First-principles data

crystal  space group  system  functional  remark  result
Al3InP4  #215  Si interstitial, alloy with ordered site occupancies  r²SCAN  -  Bader charge of the Si atom (defect charge +2) 0.90 e; Bader charge of the Si atom (defect charge -1) 0.14 e; Bader charge of the Si atom (defect charge -2) 0.16 e
tetragonal GeO2  -  Co at the Ge position, charge 0, spin 1/2, about D2h symmetry, nucleus: Co with 6 O at 1.87 Å, part of the defect and with the most spin  r²SCAN on HSE06 geometries  not checked against measurements  quadrupole coupling eQVzz/h of ⁵⁹Co -124 MHz
aqueous conversion of [La(C4H3O6)(H2O)6] (tricapped trigonal prismatic, singlet, ligand bound by 1 alcohol O, 1 alcohol OH and 1 carboxyl O, protonated at coordinated alcohol O) to [La(C4H3O6)(H2O)5] (dodecahedral, singlet, ligand bound by 1 alcohol O, 1 alcohol OH and 1 carboxyl O, protonated at coordinated alcohol O)  -  balanced by liquid water; ligand, in any protonation state: L-tartrate  r²SCAN-D4/SMD//B3LYP-D4 with no outer waters  not checked against measurements  standard Gibbs energy change at 25 °C -0.3 kJ/mol
Al(CH3)2Cl on the Al-terminated (100) surface of RuAl precovered with 16.7 O/nm²  -  A = 1.07 nm²  RPBE//rev-vdW-DF2  the same calculation in rev-vdW-DF2 missed its lab check on clean surfaces; the surface itself rearranges; the layer rearranges into a lower form than its reference; it may split as it lands; the layer has a lower arrangement that the search missed  adsorption energy (negative if bound) -1.57 eV
V_O defect in amorphous In-Ga-Zn oxide, In/Ga/Zn = 1/1/2  -  N = 162 atoms, sample 8, E_F − E_CBM = 0, with respect to ½O2  HSE06 (relaxed in HSE06)  a learned potential made the glass; not checked against measurements; corrected for the glass's own relaxation  formation energy at the most stable site (charge +2) 2.42 eV
Co(C5H5)(CO)2 adsorbed on the clean Ta(110) surface  -  associative (non-dissociative) adsorption at 0.81 nm⁻²  r²SCAN+rVV10  -  net Bader charge on the adsorbate -3.22 e; work function change on adsorption -0.83 eV
gaseous Hf(C15H39N4Si3)(NHtBu) (C15H39N4Si3 has SMILES C[Si](C)(C)[N-]CCN(CC[N-][Si](C)(C)C)CC[N-][Si](C)(C)C)  -  from the crystal with space group Cc, 2 formula units per primitive cell, hypothetical packing copied from the Zr analogue, an ordered model of a disordered crystal  rev-vdW-DF2  -  dipole moment 2.20 D; lowest harmonic wavenumber 16 cm-1; mean Hf-N bond length 2.172 Å
(10-14) NiCl2 surface  -  ligand transfer Cl* + Hdmae → dmae* + HCl (dmae = 2-dimethylaminoethoxide), which hands dmae to a top Ni atom (originally bonded to 5 Cl), cell area 1.44 nm²  transition-state theory on r²SCAN+rVV10  this method missed its lab check on barriers; a higher saddle may lie on the way; a lower path may exist; the barrier may be largely the molecule's release from another site  log10 of the rate constant of crossing the barrier in s⁻¹ (from the adsorbed state, 150 °C) -5.9; log10 of the rate constant of crossing the barrier in s⁻¹ (from the adsorbed state, 250 °C) -2.3; log10 of the rate constant of crossing the barrier in s⁻¹ (from the adsorbed state, 350 °C) 0.2
the gas-phase dissociation AlMe2(hmds)⁻ → AlMe2 + hmds⁻  -  hmds: bis(trimethylsilyl)amido  ωB97M-V//ωB97X-D3(BJ)  not checked against measurements; the ion is at best metastable  dissociation energy at 0 K 2.22 eV
ZnMgO2  #26  Be at the Zn position, alloy with ordered site occupancies  r²SCAN  -  unpaired electrons (charge +1) 1; unpaired electrons (charge 0) 0.0
gas-phase oxidative addition Ir(MeCp) + GeH4 → IrH(GeH3)(MeCp)  -  -  ωB97X-D3(BJ)  -  Hirshfeld charge on the Ir in the product 0.07 e
α-AlF3(01-12) at its sixfold site  -  ligand transfer F* + TiCl4 → Cl* + TiFCl3, which hands Cl to a top Al atom (originally bonded to 6 F; already with 2 Cl in place of as many F), 1.92 nm² cell  RPBE//r²SCAN+rVV10  not checked against measurements; the ligand ends on another atom  reaction energy (from the separated reactants to the separated products) 0.20 eV